bare TiN(100), RuO4 adsorbed on a full inhibitor layer of diethyl sulfide (bound by Et2S → C2H5S* + C2H5*; 2.2 per nm²), 1.78 nm² cell; r2SCAN+rVV10 (remark: its electronic state is in doubt); d(O_ads–Ti_surf), shortest 1.75 Å; precursor Ru height above the top non-hydrogen atom of the undisturbed layer -1.6 Å; net Bader charge of the adsorbed molecule -1.93 e
amorphous HfO2 film surface with an areal OH density of 6.7/nm², reaction [C4H9S]* + HfCpCl3 → Cl* + [C4H9S]Hf(C5H5)Cl2 (HfCpCl3 = trichloro(cyclopentadienyl)hafnium) at a full inhibitor layer of butanethiol (bound by BuSH + OH* → C4H9S* + H2O; 3.3 per nm²), 10 Pa gas pressure, 1.19 nm² cell; transition-state theory on r2SCAN+rVV10 (remark: not checked against measurements; from a constrained structure, not a true saddle; in the adsorbed product the ligand only bridges to the surface; one patch of a glass that a learned potential made; the constraint may raise the top; the products lie above the transition state; with estimated vibrations); lg(r_net / s⁻¹) per site, competing pathways excluded, T = 150 °C -0.5; lg(r_net / s⁻¹) per site, competing pathways excluded, T = 250 °C 0.1; lg(r_net / s⁻¹) per site, competing pathways excluded, T = 350 °C -0.2